With DFT (r2SCAN), we obtain for a Zn atom (bonded to 5 O; to 4 O without the defect; 3.79 Å from the defect) at an O vacancy (charge +2; the missing O was bonded to 1 In, 2 Ga and 1 Zn; nearest metals Ga at 1.9 Å, Ga at 2.0 Å, Zn at 2.1 Å, In at 2.5 Å and Zn at 3.7 Å) in low-density amorphous InGaZnO4 (5.24 g/cm³) (remark: such values missed their lab check; a learned potential made the glass; includes a lasting rearrangement of the glass) a zinc-67 quadrupolar coupling C_Q of -27.5 MHz and a η_Q of 0.25.
Calculations on the 12 O atoms (those within 4 Å of the defect) at an O vacancy (charge 0; the missing O was bonded to 1 In, 1 Ga and 1 Zn; nearest metals Ga at 1.4 Å, Zn at 1.6 Å, In at 2.4 Å, Ga at 3.1 Å and In at 3.4 Å) in amorphous oxide with a metal composition of In:Ga:Zn = 1:3:2 with DFT (r2SCAN) (remark: not checked against measurements; a learned potential made the glass) yield a mean initial-state chemical shift in O 1s binding energy with respect to the same sites in the defect-free host of 0.04 eV.